DFT results

crystal, symmetry, functional, remark, result
SrNi₄O₈, No. 166, r2SCAN+U, -, ν of the most intense IR absorption 535 1/cm; IIR of the most intense line 3668 km/mol per formula unit; ΣI_IR/V (all modes) 43.02 km/mol per Å³; fraction of the total IR intensity in the strongest line 51 %; highest zone-centre vibrational wavenumber excluding the longitudinal-optical (LO) shift 653 1/cm
BaNi₄O₈, No. 166, r2SCAN+U, -, ν of the most intense IR absorption 532 1/cm; IIR of the most intense line 3897 km/mol per formula unit; ΣI_IR/V (all modes) 40.74 km/mol per Å³; fraction of the total IR intensity in the strongest line 54 %; highest zone-centre vibrational wavenumber excluding the longitudinal-optical (LO) shift 650 1/cm
Li₂Cu₅Si₄O₁₄, No. 2, r2SCAN+U, with a line 93% as strong at 983 cm⁻¹, ν of the most intense IR absorption 902 1/cm
MgB₄ (magnesium tetraboride), No. 62, r2SCAN+D3, -, ν of the most intense IR absorption 142 1/cm; IIR of the most intense line 400 km/mol per formula unit; ΣI_IR/V (all modes) 33.22 km/mol per Å³; fraction of the total IR intensity in the strongest line 27 %; highest zone-centre vibrational wavenumber excluding the longitudinal-optical (LO) shift 1149 1/cm
Mn₇F₁₆, No. 12, r2SCAN+U, with a line 99% as strong at 369 cm⁻¹, ν of the most intense IR absorption 413 1/cm